{"formula": "Zn3Rh2GeO8", "sg": "C2/m", "xc": "DFT (r2SCAN)", "B_0 [GPa]": 187}
{"formula": "ThHf2S6", "sg": "P-31m", "xc": "r2SCAN+rVV10", "B_0 [GPa]": 35}
{"formula": "GaVO4", "sg": "Cmcm", "xc": "DFT (r2SCAN)", "B_0 [GPa]": 112}
{"formula": "Al5As3Se3", "sg": "Cm", "xc": "r2SCAN+rVV10", "B_0 [GPa]": 54}
{"formula": "Hf2Te7", "sg": "P2_1/m", "xc": "r2SCAN+D4", "B_0 [GPa]": 19}
{"formula": "Na2Th3Ge3", "sg": "P6_3/mcm", "xc": "r2SCAN+rVV10", "B_0 [GPa]": 65}
{"formula": "Cs2TiO3", "sg": "Cmcm", "xc": "DFT (r2SCAN)", "B_0 [GPa]": 50}
{"formula": "BaThCuZnSi2", "sg": "P2_1/m", "xc": "DFT (r2SCAN)", "B_0 [GPa]": 71}
{"formula": "Sc6Pd7Al16", "sg": "R3m", "xc": "DFT (r2SCAN)", "B_0 [GPa]": 117}
{"formula": "ScCoGa", "sg": "Pnma", "xc": "DFT-PBEsol", "B_0 [GPa]": 124}
{"formula": "KTa7Nb2C9", "sg": "P4/mmm", "xc": "DFT (r2SCAN)", "B_0 [GPa]": 195}
{"formula": "Ta4O5", "sg": "Cmmm", "xc": "DFT (r2SCAN)", "B_0 [GPa]": 249}